Simulation summary

Formula & Space group & Case & Functional & Electronic permittivity with the gap widened to HSE06's & Static permittivity with the gap widened to HSE06's \\
\hline
O5 Sr1 Ti2 & Cmcm & - & PBEsol, with the gap widened to HSE06's & 4.8 & 72.1 \\
BeSnP2 & I-42d & carriers: electrons & PBEsol, with the gap widened to HSE06's & 9.6 & 11.5 \\
3R-WSe2 & - & carriers: electrons & PBEsol, with the gap widened to HSE06's & 11.1 & 11.3 \\
4H-SiC & P6_3mc & - & PBEsol, with the gap widened to HSE06's & 6.4 & 9.8 \\